We ran transition-state theory on rev-vdW-DF2//r²SCAN+rVV10 on the reaction O-[C10H23Si]* + HfCp(NMe2)3 → O-Hf(C5H5)(NMe2)2* + [C10H23Si]NMe2 (HfCp(NMe2)3 = (cyclopentadienyl)tris(dimethylamido)hafnium) at a full inhibitor layer of (dimethylamino)dimethyl(octyl)silane (bound by SiMe2(nOct)(NMe2) + H* → SiC10H23* + C2H7N; 2.8 per nm²) on amorphous SiO2 film surface with an areal OH density of 4.1/nm² (cell footprint 1.45 nm², gas pressure set to 10 Pa) (remark: not checked against measurements; a higher saddle may lie on the way; a spectator ligand has slipped on or left its metal; an unconfirmed saddle; one patch of a glass that a learned potential made; the slab has a lower form; with estimated vibrations) and found that its base-10 logarithm of the reverse rate coefficient in s⁻¹ at 250 °C is 8.9.
We ran transition-state theory on r²SCAN+rVV10 on Mo(CO)6 adsorbed on a full inhibitor layer of aniline (bound by aniline → C6H6N* + ½ H2; 2.7 per nm²), less one molecule per cell, on clean (110) surface of tungsten (in-plane cell area 1.48 nm²) (remark: not checked against measurements; with estimated vibrations) and found that its log10 of the first-order rate constant for molecular desorption in s⁻¹ at 150 °C is 12.0.
We ran transition-state theory on r²SCAN+rVV10 on the reaction RuCpEt(CO)2 → Ru(C5H5)(CO)2* + Et* (RuCpEt(CO)2 = dicarbonyl(cyclopentadienyl)(ethyl)ruthenium) at a full inhibitor layer of bis(dimethylamino)dimethylsilane (bound by SiMe2(NMe2)2 → SiC4H12N* + C2H6N*; 1.1 per nm²), less one molecule per cell, on bare TiN(100) (1.78 nm² cell, gas at 10 Pa) (remark: not checked against measurements; its electronic state is in doubt; with estimated vibrations) and found that its Arrhenius activation energy of the reaction from the adsorbed state at 250 °C is 0.81 eV, its base-10 logarithm of the Arrhenius A factor for reaction from the adsorbed precursor state in s⁻¹ at 250 °C is 14.8, its common logarithm of the forward reaction rate coefficient (per second, from the adsorbed state) at 250 °C is 7.0, its base-10 logarithm of the reverse rate coefficient in s⁻¹ at 250 °C is -1.5 and its log10 of the forward rate per site in s⁻¹ at 250 °C, ignoring the reverse reaction is 2.9.
When the reaction O-H* + Hf(NMe2)4 → O-Hf(NMe2)3* + HNMe2 (Hf(NMe2)4 = tetrakis(dimethylamido)hafnium) at a full inhibitor layer of pinacolborane (bound by HBpin + H* → BC6H12O2* + H2; 3.3 per nm²) on amorphous HfO2 film surface with an areal OH density of 6.7/nm² (in-plane cell area 1.19 nm²) is calculated with r²SCAN+rVV10 (remark: not checked against measurements; from a constrained structure, not a true saddle; one patch of a glass that a learned potential made), the ΔETS (vs. separated reactants) is 5.65 eV, the activation energy Ea referenced to the adsorbed state is 6.32 eV and the inhibitor-induced shift in transition-state energy (inhibited minus uninhibited surface, each at its best site) is 7.70 eV.
When the reaction C4H12NSi* + H2 → C4H13NSi + H* at a full inhibitor layer of bis(dimethylamino)dimethylsilane (bound by SiMe2(NMe2)2 + H* → SiC4H12N* + C2H7N; 2.8 per nm²) on OH-terminated wz-CoO(0001), 5.7 bridge-bonded OH per nm², a model for cobalt's native oxide (in-plane cell area 1.40 nm²) is calculated with r²SCAN+rVV10, the newly formed H-O bond length in the product is 0.96 Å.
When the reaction Mo(C6H6)(C6H6·H)* + H2 → MoH(C6H6)(C6H6·H)* + H* (with that H on an atom that held the fragment) on β-Si3N4(0001) with 6.0 OH and 6.0 NH per nm², carrying the product of O-H* + Mo(C6H6)2 → O-Mo(C6H6)(C6H6·H)* (in-plane cell area 1.50 nm²) is calculated with r²SCAN+rVV10 (remark: the slab has a lower form), the transition-state Bader charge of the reacting O atom is -1.58 e and the transition-state Bader charge of the reacting Mo atom is 1.34 e.
We ran transition-state theory on optB88-vdW//r²SCAN+rVV10 on the reaction RuO4 → RuO4* (between the inhibitors) at a full inhibitor layer of thiophene (bound by thiophene → C4H3S* + ½ H2; 4.7 per nm²) on clean (111) surface of copper (cell footprint 1.48 nm², gas pressure set to 10 Pa) (remark: not checked against measurements; from a constrained structure, not a true saddle; the adsorbed precursor is ionized, so this holds only at about one per cell; the inhibitors move aside, over an unknown barrier; the top may be a constrained point on the way into the layer; with estimated vibrations) and found that its log₁₀ of the net reaction rate per surface site (s⁻¹) at 150 °C, side reactions ignored is 4.2, its log₁₀ of the net reaction rate per surface site (s⁻¹) at 250 °C, side reactions ignored is 2.1 and its log₁₀ of the net reaction rate per surface site (s⁻¹) at 350 °C, side reactions ignored is -0.3.
When the reaction C7H18NSi* + H2O → SiMe3(NEt2) + OH* at a full inhibitor layer of (diethylamino)trimethylsilane (bound by SiMe3(NEt2) → SiC7H18N* + ½ H2; 1.9 per nm²) on clean (0001) surface of ruthenium (cell footprint 1.57 nm², gas pressure set to 10 Pa) is calculated with transition-state theory on optB88-vdW//r²SCAN+rVV10 (remark: r2SCAN+rVV10 missed its lab check on layers' densities and losses; includes a rearrangement of the surface; other bonds change too; the loss may only thin the layer), the log₁₀ of the net reaction rate per surface site (s⁻¹) at 150 °C, side reactions ignored is -5.6, the log₁₀ of the net reaction rate per surface site (s⁻¹) at 250 °C, side reactions ignored is -4.3, the log₁₀ of the net reaction rate per surface site (s⁻¹) at 350 °C, side reactions ignored is -3.4 and the log₁₀ of the net reaction rate per surface site (s⁻¹) at 450 °C, side reactions ignored is -2.7.
We ran rev-vdW-DF2//r²SCAN+rVV10 on MoOCl4 adsorbed on clean distorted cubic-phase TaN(100) (in-plane cell area 1.54 nm²) (remark: not checked against measurements; a bond of the adsorbed molecule is much longer than in the gas; a structure isn't fully relaxed; its electronic state is in doubt; the ideal slab's distortion is peculiar to this cell) and found that its E_ads of the molecule (negative = bound) is -6.73 eV.
When the reaction O-H* + MoCl5 → O-MoCl4* + HCl at a full inhibitor layer of 3-hexyne (bound by hexyne + H* → C6H11*; 2.7 per nm²), less one molecule per cell, on amorphous WO3 with 4.1 × 10¹⁴ OH/cm² (model of W native oxide) (cell footprint 1.46 nm², gas pressure set to 10 Pa) is calculated with transition-state theory on optB88-vdW//r²SCAN+rVV10 (remark: not checked against measurements; from a constrained structure, not a true saddle; one patch of a glass that a learned potential made; the products lie above the transition state; with estimated vibrations), the log₁₀ of the net reaction rate per surface site (s⁻¹) at 250 °C, side reactions ignored is -0.1, the log₁₀ of the net reaction rate per surface site (s⁻¹) at 400 °C, side reactions ignored is 0.0 and the log₁₀ of the net reaction rate per surface site (s⁻¹) at 550 °C, side reactions ignored is 0.0.
We ran transition-state theory on optB88-vdW//r²SCAN+rVV10 on MoCl5 adsorbed on a full inhibitor layer of aniline (bound by aniline → C6H6N* + ½ H2; 2.4 per nm²), less one molecule per cell, on clean (110) surface of tantalum (in-plane cell area 1.23 nm²) (remark: not checked against measurements; with estimated vibrations) and found that its kB T² d ln k_des/dT for molecular desorption at 400 °C is 6.47 eV, its log10 of the first-order rate constant for molecular desorption in s⁻¹ at 250 °C is -43.4, its log10 of the first-order rate constant for molecular desorption in s⁻¹ at 400 °C is -29.5 and its log10 of the first-order rate constant for molecular desorption in s⁻¹ at 550 °C is -20.7.
We ran r²SCAN+rVV10 on the reaction O-[C3H9Si]* + Hf(NMe2)4 → O-Hf(NMe2)3* + [C3H9Si]NMe2 (Hf(NMe2)4 = tetrakis(dimethylamido)hafnium) at a full inhibitor layer of (dimethylamino)trimethylsilane (bound by SiMe3(NMe2) + H* → SiC3H9* + C2H7N; 2.8 per nm²), less one molecule per cell, on hydroxylated wurtzite ZnO(0001) (5.6 bridging OH/nm²) (in-plane cell area 1.44 nm²) (remark: an unconfirmed saddle; the polar slab has an unscreened field) and found that its r‡(Si–N) for the reacting atoms is 1.89 Å, its r‡(Hf–O) for the reacting atoms is 2.09 Å, its r‡(Si–O) for the reacting atoms is 2.08 Å and its r‡(Hf–N) for the reacting atoms is 2.30 Å.